Computed values

[RPBE ΔSCF on r2SCAN+rVV10 geometries] pristine Rh(111), Si atom (in Cl3Si; bonded to 3 Cl, and to Rh of the surface) of reacted SiCl4 (split into Cl3Si (on Rh) and Cl (on Rh)), 1.01 nm⁻² coverage (remark: not checked against measurements; other products may be lower): Si 2p3/2 binding energy shift relative to Si bonded to 4 Cl in gas-phase SiCl4, with the work function of the adsorbate-free surface added = -3.58 eV
[rev-vdW-DF2//r2SCAN+rVV10] Pt(111), with a quarter layer of O in fcc hollows (2×2), reaction Ru(dmbd)(CO)3 → C9H9O3Ru* + H* (dissociative adsorption; dmbd = 2,3-dimethylbutadiene), cell cross-section 1.07 nm² parallel to the surface (remark: not checked against measurements): adsorption energy of the reactant before it reacts (negative values mean binding) = -1.23 eV
[harmonic transition-state theory on rev-vdW-DF2] reaction Mo(CH2CHCH2)Cp(CO)2* → Mo(CH2CHCH2)(CO)2* + (Cp)* on Mo(110) precovered with 1.7 (Cp) per nm², 1.75 nm² of surface per periodic cell (remark: this method missed its lab check on clean surfaces' barriers; an adsorbed state may be short-lived; a lower path may have been missed; only an estimate, as no saddle converged; may be too fast, as any rise to the separated fragments isn't counted; DFT didn't follow the whole path): log10 of the forward rate constant in s⁻¹ at 200 °C = -11.8, log10 of the forward rate constant in s⁻¹ at 300 °C = -7.1, log10 of the forward rate constant in s⁻¹ at 400 °C = -3.8
[HSE06 ΔSCF on r2SCAN+rVV10 geometries] (101) surface of α-cristobalite SiO2 with a single-silanol density of 4.9 nm⁻², O atom (in C3H7O2Si; bonded to C and Si) of the adsorbed product of the step O-SiMe2(NMe2)* + HCOOH → O-SiMe2(O2CH)* + HNMe2 (earlier: SiMe2(NMe2)2 binds at O-H and loses NMe2 as HNMe2), 0.61 nm⁻² coverage (remark: its lab check passed, but had no case like this; the product may have lower forms): O 1s binding energy (referenced to the vacuum level of the adsorbate-free surface, calibrated to one measured line) = 539.54 eV, oxygen 1s core-electron binding energy shift (ΔCEBE) from the same level in the substrate = 1.58 eV
[B2GP-PLYP-D3(BJ)//ωB97X-D3(BJ)] gas-phase dissociative ionization e⁻ + Nb(NtBu)Br3 → Nb(NtBu)Br2⁺ + Br + 2 e⁻ (remark: not checked against measurements): reaction threshold energy from thermochemistry at 0 K = 11.40 eV
[transition-state theory on HSE06-D3(BJ)//r2SCAN+rVV10] amorphous HfO2 surface bearing 6.7 OH groups per nm², HfCl4 adsorbed on a full inhibitor layer of trimethoxy(propyl)silane (bound by Si(nPr)(OMe)3 + H* → SiC5H13O2* + CH4O; 2.5 per nm²), cell footprint 1.19 nm² (remark: not checked against measurements; it binds more strongly between the inhibitors; one patch of a glass that a learned potential made; rates may be too high at low temperature; with estimated vibrations): Arrhenius activation energy for molecular desorption (250 °C) = 1.08 eV, log10 of the rate coefficient for molecular desorption in s⁻¹ at 150 °C = 5.3, log10 of the rate coefficient for molecular desorption in s⁻¹ at 250 °C = 7.8, log10 of the rate coefficient for molecular desorption in s⁻¹ at 350 °C = 9.4
[HSE06-D3(BJ)//r2SCAN+rVV10] amorphous Si3N4 with 4.3 NH2 and 4.3 NH per nm², carrying the product of Mo(CO)6 → Mo(CO)5* + CO, reaction Mo(CO)5* + H2 → Mo(CO)4(H2)* + CO, 1.16 nm² cell (remark: not checked against measurements; its edge-sharing tetrahedra may be unusually reactive; one patch of a glass that a learned potential made; the ligand could probably leave far faster unaided; the slab has a lower form): activation energy from the adsorbed state = 1.37 eV, transition-state energy referenced to the reactants at infinite separation = 1.25 eV
[rev-vdW-DF2//r2SCAN+rVV10] TaCl5 adsorbed on Si(100)-(2×1) with one NH2 and one H per dimer, all NH2 on the same side of the row, not dissociated, surface concentration 0.85E14 cm-2 (remark: not checked against measurements): adsorption energy E_ads (negative = exothermic) = -1.49 eV
[r²SCAN] WSi2 in I4/mmm, (110)-oriented surface, C11b-structured slab, 15.9 Å thick, geometry optimized in a 1×1 cell, split between planes separated by 2.27 Å, both faces ending in tungsten and silicon, tungsten atom 2.33 Å inward from the outermost atom: outward relaxation relative to the bulk-terminated position = -0.03 Å, in-plane shift Δr∥ from the bulk lattice site = 0.00 Å, Bader effective charge Q = 0.12 e, minimum W-Si distance = 2.587 Å
[r2SCAN with semicore states] a-InGaZnO4 (low density, 5.24 g/cc), Ga atom (bonded to 4 O at 1.77 to 1.90 Å), pristine, quenched model 2 (remark: such values missed their lab check; a learned potential made the glass): ⁷¹Ga quadrupole coupling C_Q (eQV_zz/h) = -25.8 MHz
[r²SCAN] wurtzite-structure GaN containing 4.17 at.% zinc and 2.08 at.% tantalum relative to total cations, σ = 0, single SQS configuration, Ga45Zn2TaN48 (remark: not checked against measurements): kt2 (electromechanical coupling) = 1.5 %
[r²SCAN] a-In-Zn-O (cation ratio In:Zn = 1:3), Zn atom (neighbours O at 1.99, 1.99 and 1.99 Å; H at 1.62 Å; nearest metal Zn at 2.91 Å; 1.62 Å from the defect) at interstitial H (charge -1; as H on metal; nearest metals Zn at 1.6 Å, Zn at 1.8 Å, In at 2.2 Å, Zn at 2.6 Å and Zn at 3.4 Å) (remark: such values missed their lab check; a learned potential made the glass; usually not the lowest form at this charge; includes a lasting rearrangement of the glass): ⁶⁷Zn quadrupolar coupling constant C_Q = 10.3 MHz, quadrupole asymmetry parameter η = 0.63
[r2SCAN + T-matrix and Boltzmann transport] α-Al2O3 in R-3c, interstitial Cu, charge +1, no free-carrier scattering, 1e20 defects/cm³, 300 K, relaxation-time approximation (remark: this method missed its lab check on dopants that give free carriers; the defect's scattering is probably a little low; rough, as an atom is too loosely held to be harmonic): phonon frequency at 50% cumulative lattice thermal conductivity = 4.6 THz, phonon mean free path at 50% cumulative thermal conductivity = 50 nm
[r2SCAN+rVV10+SOC] Cu substitutional at the Zr site of freestanding single-layer 1T-ZrS2 (remark: such values missed their lab check): (0/-1) charge transition level above the VBM = 0.55 eV, (0/-1) charge transition level below the CBM = 0.95 eV, Fermi-level position of the 0/-1 charge-state transition, with the vacuum level as zero = -6.21 eV, (-1/-2) charge transition level above the VBM = 1.23 eV, (-1/-2) charge transition level below the CBM = 0.27 eV, Fermi-level position of the -1/-2 charge-state transition, with the vacuum level as zero = -5.53 eV
[DD-RSH-CAM] ordered Hf0.5Zr0.5O2 in Cmmm, lanthanum at the hafnium position (La_Hf) (remark: less sure for a partly filled d or f shell; a lower state may be missing; this method missed its lab check): (0/-1) charge transition level above the VBM = 1.39 eV, (0/-1) charge transition level below the CBM = 5.06 eV
[LAK + Boltzmann transport] face-centred cubic aluminum (111) with 16.3 × 10¹⁸ oxygen atoms per m², deposited randomly and annealed, sample-averaged (N = 2), 111 Å² surface area per cell (remark: the same calculation in r2SCAN missed its lab check): surface diffuseness 1 − p (0 = fully specular) = 0.826, resistivity size-effect coefficient per surface, Δρ × t, thick-film limit = 7.99 μΩ cm nm
[transition-state theory on r2SCAN-D4//PBE0-D3(BJ)] gas-phase reaction GaCl2(O2CH) → GaHCl2 + CO2 (remark: not checked against measurements): base-10 logarithm of the high-pressure limiting rate constant (in s⁻¹) at 200 °C = -2.5, base-10 logarithm of the high-pressure limiting rate constant (in s⁻¹) at 300 °C = 0.4, base-10 logarithm of the high-pressure limiting rate constant (in s⁻¹) at 400 °C = 2.3
[DD-r2SCAN] cubic BN, vanadium at the boron position, most stable configuration of each charge state (remark: not checked against measurements): relaxation volume in charge state +1 with the Fermi level at the valence band maximum = 10.2 Å³, defect relaxation volume in charge state +1 at EF = E_CBM = 10.8 Å³, lower bound over defect orientations of the formation energy change per unit tensile biaxial strain in the (001) plane, charge +1, Fermi level at VBM = -430 meV/%, upper bound over defect orientations of the formation energy change per unit tensile biaxial strain in the (001) plane, charge +1, Fermi level at VBM = -367 meV/%, dE_f/dε for uniaxial stress ∥ [110] (ε > 0 in tension, q = +1, EF = E_VBM, min. over orientations) = -217 meV/%, strain coefficient of the formation energy (tension positive) for uniaxial loading along [110] with free lateral relaxation, most positive over orientations, charge +1, Fermi level at EV = -185 meV/%
[LAK on r2SCAN geometries] a-Ga-Zn-O (cation ratio Ga:Zn = 1:1), O atom (neighbours Ga at 1.87 Å (which has 4 O), Ga at 1.89 Å (3 O), Zn at 1.94 Å (4 O); 3.09 Å from the defect) at an O vacancy (charge +1; the missing O was bonded to 2 Ga and 1 Zn; nearest metals Ga at 1.8 Å, Zn at 2.5 Å, Ga at 2.7 Å, Zn at 3.6 Å and Ga at 3.7 Å) (remark: not checked against measurements; a learned potential made the glass; this form is never the stable one in HSE06): ¹⁷O isotropic hyperfine coupling constant = -74.0 MHz, smallest-magnitude principal value of the ¹⁷O hyperfine tensor = -64.7 MHz, intermediate-magnitude principal component of the oxygen-17 hyperfine interaction = -65.1 MHz, principal ¹⁷O HFCC (largest in magnitude) = -92.1 MHz
[transition-state theory on optB88-vdW//r2SCAN+rVV10] bare Ru(0001), reaction [C5H7O2]* + Ru(PhEt)(Et-chd) → [C5H7O2]Ru(PhEt)* + Et-chd (Ru(PhEt)(Et-chd) = (1-ethyl-1,4-cyclohexadiene)(ethylbenzene)ruthenium) at a full inhibitor layer of acetylacetone (enol) (bound by Hacac → C5H7O2* + ½ H2; 2.5 per nm²), less one molecule per cell,, 1.57 nm² cell, gas at 10 Pa (remark: not checked against measurements; from a constrained structure, not a true saddle; other bonds change too; the constraint may raise the top; the true top may be higher; with estimated vibrations): common logarithm of the net per-site reaction rate in s⁻¹ at 150 °C, competition from other reactions ignored = -11.6, common logarithm of the net per-site reaction rate in s⁻¹ at 250 °C, competition from other reactions ignored = -9.2, common logarithm of the net per-site reaction rate in s⁻¹ at 350 °C, competition from other reactions ignored = -7.8
[r2SCAN-D4/SMD//B3LYP-D4 with no outer waters and a literature proton hydration energy] dissociation of [Al(NH2OH)(H2O)5]³⁺ into [Al(NH2OH)(OH)(H2O)4]²⁺ and H⁺ in water, ligand, in any protonation state: hydroxylamine (remark: the same calculation in ωB97M-V/SMD missed its lab check; the method's mean absolute error on like measurements is 4.0 log units): negative base-10 logarithm of the acid dissociation constant at 25 °C = -2.5
[optB86b-vdW] an antiparallel bilayer of PtSe2 in AbC AcB stacking, under a vertical pressure of 8 GPa, sites lettered from the bottom, anions in capitals (remark: not checked against measurements): VBM energy with the top-side vacuum level set to zero = -4.897 eV, conduction band minimum relative to the top vacuum level = -4.614 eV
[ωB97M-V/C-PCM//B3LYP-D4 with no outer waters] complex formation equilibrium [In(H2O)6]³⁺ + C5H7NO4²⁻ ⇄ [In(C5H7NO4)(H2O)3]⁺ + 3 H2O in aqueous medium, ligand, in any protonation state: L-glutamate (remark: the same calculation in ωB97M-V/SMD missed its lab check): log10 K_assoc at T = 25 °C = 43.9
[PW6B95-D3(BJ)//ωB97X-D3(BJ)] protolytic ligand substitution of TaF5(g) with HN(CH3)2(g) that produces Ta(N(CH3)2)F4(g) and releases HF(g) (remark: the same calculation in ωB97M-V missed its lab check on activation energies; the saddle lies below the separated products): enthalpy of activation at 298 K (singlet pathway, from separated reactants) = 38.7 kJ mol⁻¹